Q: What does DFT (r2SCAN) give for NaSbO2 in #15?
A: The direction-averaged hole mass m_h (harmonic mean) is 0.941 m_e.

Task: estimate the DFT (PBEsol) result for Pb3SnTe4 in #166 (remark: doubtful).
Answer: direction-averaged hole mass m_h (harmonic mean) 0.083 m_e

Task: estimate the r²SCAN+rVV10 result for BeMn2O3 in #44 (remark: not the ground state).
Answer: direction-averaged hole mass m_h (harmonic mean) 0.703 m_e and maximum local spin moment 4.182 μB

Task: estimate the DFT (r2SCAN) result for Hg2Cd4S3Se3 in #156.
Answer: direction-averaged hole mass m_h (harmonic mean) 0.170 m_e

Q: What does AM05 give for RbBaP in #194?
A: The direction-averaged hole mass m_h (harmonic mean) is 0.209 m_e.

Task: estimate the DFT (r2SCAN) result for BeCd3Se2Te2 in #25.
Answer: direction-averaged hole mass m_h (harmonic mean) 0.258 m_e

Q: What does HLE16 give for Y2Sc2AlN5 in #71?
A: The direction-averaged hole mass m_h (harmonic mean) is 0.427 m_e.

Q: What does DFT (r2SCAN) give for CsAlS2 in #15?
A: The direction-averaged hole mass m_h (harmonic mean) is 1.925 m_e.

Task: estimate the DFT (PBEsol) result for In2Ga2AlAs5 in #44 (remark: doubtful: the gap is so narrow that the bands may be inverted).
Answer: direction-averaged hole mass m_h (harmonic mean) 0.053 m_e

Q: What does rSCAN give for Ga2AlNP2 in #119?
A: The direction-averaged hole mass m_h (harmonic mean) is 0.297 m_e.

Task: estimate the r²SCAN+SOC result for Cs3RbLi2P2 in #6 (remark: doubtful).
Answer: direction-averaged hole mass m_h (harmonic mean) 1.763 m_e

Q: What does BEEF-vdW give for Au2CdSiSeTe3 in #8 (remark: doubtful: the gap is so narrow that the bands may be inverted)?
A: The direction-averaged hole mass m_h (harmonic mean) is 0.135 m_e.

Q: What does r²SCAN+D4 give for AgCd2GaTe4 in Pmn21?
A: The direction-averaged hole mass m_h (harmonic mean) is 0.241 m_e.

Q: What does DFT (PBEsol) give for RbKS in #131?
A: The direction-averaged hole mass m_h (harmonic mean) is 2.414 m_e, the VRH shear modulus G is 8.42 GPa, the Young's modulus (Voigt–Reuss–Hill average) is 21.97 GPa, the C11 is 29.89 GPa and the C12 is 15.00 GPa.

Task: estimate the AM05 result for Mg2Cd3HgTe6 in #156.
Answer: direction-averaged hole mass m_h (harmonic mean) 0.164 m_e

Task: estimate the M11-L result for Ge5HfN8 in #166.
Answer: direction-averaged hole mass m_h (harmonic mean) 0.370 m_e

Q: What does GAM give for RbAgS in #194?
A: The direction-averaged hole mass m_h (harmonic mean) is 0.261 m_e, the VRH shear modulus G is 15.72 GPa, the Young's modulus (Voigt–Reuss–Hill average) is 39.46 GPa, the C11 is 62.52 GPa and the C12 is 24.48 GPa.

Task: estimate the DFT (r2SCAN) result for Rb3AgMg4Sb4 in I4mm (remark: doubtful: the gap is so narrow that the bands may be inverted).
Answer: direction-averaged hole mass m_h (harmonic mean) 0.311 m_e

Q: What does DFT (PBEsol) give for K2TaNb5O16 in P1 (remark: doubtful: the cell isn't fully relaxed)?
A: The direction-averaged hole mass m_h (harmonic mean) is 2.035 m_e, the VRH shear modulus G is 47.25 GPa, the Young's modulus (Voigt–Reuss–Hill average) is 120.8 GPa, the Poisson's ratio from the Hill-averaged bulk and shear moduli is 0.278 and the speed of sound (longitudinal, polycrystalline) is 5.441 km/s.

Q: What does DFT-LDA give for CdGe3I8 in #166?
A: The direction-averaged hole mass m_h (harmonic mean) is 1.097 m_e, the VRH shear modulus G is 9.81 GPa, the Young's modulus (Voigt–Reuss–Hill average) is 25.13 GPa, the C11 is 43.30 GPa, the C12 is 14.09 GPa and the C13 is 9.76 GPa.

Q: What does DFT (PBEsol) give for Sr2Al2O5 in #12 (remark: doubtful)?
A: The direction-averaged hole mass m_h (harmonic mean) is 2.126 m_e.

Q: What does DFT (PBEsol) give for NaInGeO4 in #82 (remark: doubtful)?
A: The direction-averaged hole mass m_h (harmonic mean) is 5.147 m_e.

Task: estimate the TASK result for CaAl2Te4 in #66 (remark: doubtful).
Answer: direction-averaged hole mass m_h (harmonic mean) 0.514 m_e

Q: What does rVV10 give for Pb2MnI6 in #162 (remark: doubtful)?
A: The direction-averaged hole mass m_h (harmonic mean) is 0.878 m_e.

Q: What does DFT (r2SCAN) give for KNaLi2Se2 in #99 (remark: doubtful)?
A: The direction-averaged hole mass m_h (harmonic mean) is 0.806 m_e.

Task: estimate the GLLB-SC result for Cd6TeS5 in #8 (remark: doubtful).
Answer: direction-averaged hole mass m_h (harmonic mean) 0.527 m_e

Task: estimate the DFT (PBEsol) result for Ba2ZnO2BrCl in #8 (remark: doubtful).
Answer: direction-averaged hole mass m_h (harmonic mean) 2.635 m_e

Q: What does DFT (PBEsol) give for KRhS2 in #164?
A: The direction-averaged hole mass m_h (harmonic mean) is 1.257 m_e, the VRH shear modulus G is 37.81 GPa, the Young's modulus (Voigt–Reuss–Hill average) is 96.68 GPa, the C11 is 141.2 GPa and the C12 is 53.93 GPa.

Q: What does DFT (PBEsol) give for Al2BPAs2 in P3m1?
A: The direction-averaged hole mass m_h (harmonic mean) is 0.237 m_e, the VRH shear modulus G is 45.61 GPa, the Young's modulus (Voigt–Reuss–Hill average) is 116.1 GPa, the C11 is 137.7 GPa and the C12 is 51.16 GPa.

Task: estimate the DFT (r2SCAN) result for Gd3RbK2S6 in #12.
Answer: direction-averaged hole mass m_h (harmonic mean) 0.546 m_e, VRH shear modulus G 28.62 GPa, Young's modulus (Voigt–Reuss–Hill average) 70.91 GPa, maximum local spin moment 7.001 μB, Poisson's ratio from the Hill-averaged bulk and shear moduli 0.239 and speed of sound (longitudinal, polycrystalline) 4.439 km/s

Task: estimate the DFT (PBEsol) result for Sr4PbS5 in #87.
Answer: direction-averaged hole mass m_h (harmonic mean) 0.409 m_e, VRH shear modulus G 32.76 GPa, Young's modulus (Voigt–Reuss–Hill average) 81.92 GPa, C11 115.4 GPa and C12 29.59 GPa

Q: What does PBEsol+U give for BaSr2ZnSi2O8 in P-3m1 (remark: doubtful)?
A: The direction-averaged hole mass m_h (harmonic mean) is 2.718 m_e.